{"compound": "RbGdS2", "space_group": "R-3m", "method": "PBE", "crystallographic density D_x [g cm⁻³]": 4.49, "energy above the convex hull of competing phases [meV atom⁻¹]": -171, "cohesion energy [eV atom⁻¹]": 4.51}
{"compound": "Mn3TeO6", "space_group": "R-3", "experiment": "density = 5.19 g/cm³ (Mg3TeO6 type, pycnometry)", "method": "r²SCAN+rVV10", "crystallographic density D_x [g cm⁻³]": 5.41, "energy above the convex hull of competing phases [meV atom⁻¹]": 138, "cohesion energy [eV atom⁻¹]": 4.73}
{"compound": "Ti2Co3Al", "space_group": "P63/mmc", "method": "r²SCAN", "crystallographic density D_x [g cm⁻³]": 6.45, "energy above the convex hull of competing phases [meV atom⁻¹]": 222, "cohesion energy [eV atom⁻¹]": 4.83, "total DOS at the Fermi energy [per eV per atom]": 1.23}
{"compound": "NaBaScBr6", "space_group": "P-31c", "method": "PBE", "crystallographic density D_x [g cm⁻³]": 3.54, "energy above the convex hull of competing phases [meV atom⁻¹]": 32, "cohesion energy [eV atom⁻¹]": 3.56}
{"compound": "SrNiSn2Sb", "space_group": "I4mm", "method": "r²SCAN", "crystallographic density D_x [g cm⁻³]": 6.75, "energy above the convex hull of competing phases [meV atom⁻¹]": 77, "cohesion energy [eV atom⁻¹]": 3.58, "total DOS at the Fermi energy [per eV per atom]": 0.20}
{"compound": "MgMnTc2O6", "space_group": "R3", "method": "r²SCAN+U", "crystallographic density D_x [g cm⁻³]": 5.60, "energy above the convex hull of competing phases [meV atom⁻¹]": 10}
{"compound": "Gd2Al", "space_group": "Pnma", "experiment": "density = 7.116 g/cm³ (X-ray density)", "method": "r²SCAN", "crystallographic density D_x [g cm⁻³]": 6.99, "energy above the convex hull of competing phases [meV atom⁻¹]": 40, "cohesion energy [eV atom⁻¹]": 4.18, "total DOS at the Fermi energy [per eV per atom]": 0.78}
{"compound": "CsCuSe4", "space_group": "P21", "method": "r²SCAN", "crystallographic density D_x [g cm⁻³]": 4.53, "energy above the convex hull of competing phases [meV atom⁻¹]": 10, "cohesion energy [eV atom⁻¹]": 2.95}
{"compound": "CaFeP2", "space_group": "Cccm", "method": "r²SCAN", "crystallographic density D_x [g cm⁻³]": 3.60, "energy above the convex hull of competing phases [meV atom⁻¹]": 129, "cohesion energy [eV atom⁻¹]": 4.12, "total DOS at the Fermi energy [per eV per atom]": 0.23}
{"compound": "La2Y4Os9Al3", "space_group": "R-3m", "method": "r²SCAN", "crystallographic density D_x [g cm⁻³]": 12.09, "cohesion energy [eV atom⁻¹]": 6.33, "total DOS at the Fermi energy [per eV per atom]": 0.79}
{"compound": "Mn4FeRh", "space_group": "P4/mmm", "method": "r²SCAN", "crystallographic density D_x [g cm⁻³]": 7.71, "cohesion energy [eV atom⁻¹]": 4.01, "total DOS at the Fermi energy [per eV per atom]": 0.482}
{"compound": "NiCoFe2Se8", "space_group": "P21/c", "method": "r²SCAN+rVV10", "crystallographic density D_x [g cm⁻³]": 7.19, "energy above the convex hull of competing phases [meV atom⁻¹]": 23, "cohesion energy [eV atom⁻¹]": 3.77, "total DOS at the Fermi energy [per eV per atom]": 0.15}